First-principles data

Task: estimate the HSE06 + SOC result for InGaTe$_3$ [Cc, no. 9].
Answer: intrinsic Seebeck coefficient along the direction of highest electrical conductivity at 600 K -83 uV/K and intrinsic thermopower along the third most conductive direction at 600 K 3 uV/K

Q: What does HSE give for La$_3$NiAl$_2$O$_9$ [P$\bar{3}$m1, no. 164]?
A: The calculated band gap is 1.09 eV.

Q: What does r2SCAN + SOC give for MnCo$_3$ [P4/mmm, no. 123]?
A: The magnetocrystalline anisotropy constant is -1.14 MJ/m³ and the magnetocrystalline energy is -0.083 meV per magnetic atom.

Task: estimate the r2SCAN+rVV10 result for Y$_4$MgS$_2$ [Cmcm, no. 63].
Answer: EFG V$_{zz}$ (Mg) -0.82 ×10²¹ V/m², Mg quadrupolar asymmetry parameter η$_Q$ 0.15, Mg NQCC (absolute value) 3.95 MHz, highest ν$_{NQR}$(Mg) 1.18 MHz, EFG V$_{zz}$ (S) -0.98 ×10²¹ V/m² and S quadrupolar asymmetry parameter η$_Q$ 0.69

Q: What does r2SCAN + SOC give for Fe$_3$Ni$_{12}$Rh [P4/mmm, no. 123]?
A: The μ$_{orb}$ of Rh (spins ∥ c) is 0.081 μ_B and the μ$_{orb}$ of Rh (spins ∥ a) is 0.095 μ_B.

Q: What does r2SCAN+rVV10 with HSE06 band edges give for Te on Se's site in Ge8Te7Se [R3m] (in the growth that favours it most) (remark: Its formation energy is below zero at every Fermi level, so either the crystal takes up this defect in bulk, or a competing phase that would limit it isn't listed)?
A: The defect formation energy at the valence band maximum (q = 0) is -0.11 eV.

Q: What does r²SCAN give for PdAu$_2$Sn$_2$Sb$_2$ [C2/m, no. 12]?
A: The Pd quadrupolar asymmetry parameter η$_Q$ is 0.15, the EFG V$_{zz}$ (Au) is 7.78 ×10²¹ V/m² and the Au quadrupolar asymmetry parameter η$_Q$ is 0.02.

Task: estimate the r2SCAN + SOC result for Hf$_4$FeCo [I422, no. 97].
Answer: m$_{orb}$(Hf) for M ∥ [110] -0.007 μ_B, m$_{orb}$(Fe) for M ∥ [110] 0.014 μ_B, m$_{orb}$(Co) for M ∥ [110] 0.036 μ_B, m$_{orb}$(Hf) for M ∥ [1 $\bar{1}$ 0] -0.007 μ_B, m$_{orb}$(Fe) for M ∥ [1 $\bar{1}$ 0] 0.017 μ_B and m$_{orb}$(Co) for M ∥ [1 $\bar{1}$ 0] 0.039 μ_B